Calculated properties

L12 PtNi3 (Pm-3m) by EAM (force field) => B_0 211 GPa
Zn2Hg2SeSTe2 (Pmm2) by SevenNet-0 (machine-learned potential) => B_0 44 GPa
rock-salt HfC by PBE+SOC => B_0 235 GPa; vs observed: bulk modulus 243 GPa (rock salt, single crystal, from measured single-crystal elastic constants)
Mg4HfN4 (P-43m) by PBEsol => B_0 137 GPa
Nb6PtAl (P-4m2) by PET-OMat-S (machine-learned potential) => B_0 166 GPa
InAlAsSb (Pmm2) by PBE => B_0 48 GPa
Zn5S2SeTe2 (R3m) by Stillinger-Weber (force field) => B_0 96 GPa
Nb4C3N (Pm-3m) by PET-OMAD-S (machine-learned potential) => B_0 272 GPa
TiTaRu2 (Fm-3m) by PET-MAD-S 1.6 (machine-learned potential) => B_0 169 GPa
Sc3V3N8 (P-6) by PET-OMAD-S (machine-learned potential) => B_0 123 GPa
Ti4NbN5 (C2/m) by SevenNet-l3i5 (machine-learned potential) => B_0 308 GPa
As2Se3 (C2/m) by MACE-MPA-0+D3(BJ) (machine-learned potential) => B_0 23 GPa; vs observed: As2Se3 (amorphous): bulk modulus 14 GPa (adiabatic)